Calculated properties

Crystal & Space group & Method & Result \\
\hline
tetragonal Mn3Co4Ga & I4/mmm & r2SCAN & formation energy from the elements -0.16 eV/atom \\
orthorhombic Dy6Ni2Si & Immm & r2SCAN & imaginary part of the interband dielectric function averaged over 800–2500 nm 37.9; volume-normalized absorption cross-section of a small spherical particle in water, averaged over λ = 700–1350 nm 5.5 μm² per μm³; volume-normalized absorption cross-section of a small spherical particle in water, averaged over λ = 400–700 nm 16.2 μm² per μm³ \\